LAK on r2SCAN geometries predicts that an In atom (bonded to 5 O; to 6 O without the defect; 2.52 Å from the defect) at an O vacancy (charge +2; the missing O was bonded to 2 In and 1 Zn; nearest metals In at 2.5 Å, Zn at 2.6 Å, In at 2.7 Å, Ga at 3.3 Å and Ga at 3.6 Å) in amorphous InGaZnO4 of low density (4.75 g/cm³) (remark: such values missed their lab check, which had only other elements; a learned potential made the glass; the structure isn't a minimum in HSE06; includes a lasting rearrangement of the glass) has a quadrupole coupling C_Q of ¹¹⁵In of -124 MHz.